[rev-vdW-DF2] Ru(C6H6)(chd) adsorbed on Al-terminated RuAl(100) precovered with 22.3 Ru per nm², 1.61 nm² cell, chd: 1,3-cyclohexadiene (remark: the surface itself rearranges; an adsorbate's ring lies on the surface, and has nearly left its metal; it may split as it lands; the search may have missed a lower arrangement of the layer): shortest bond between an Ru atom of the adsorbate and an Ru atom of the surface = 2.33 Å, shortest adsorbate-to-substrate C–Ru bond distance = 2.14 Å, shortest adsorbate-to-substrate H–Ru bond distance = 1.99 Å, maximum C-C bond length within the adsorbate = 1.54 Å, longest Ru-C bond length in the adsorbate = 2.40 Å, d(C–H) in the adsorbate = 1.19 Å
[rev-vdW-DF2] self-adatom on Ru(10-15) precovered with 11.8 O atoms nm⁻², 1.35 nm² cell (remark: the layer rearranges into a higher form than its reference, and a lower one may exist; the search may have missed a lower arrangement of the layer): shortest bond between an Ru atom of the adsorbate and an Ru atom of the surface = 2.52 Å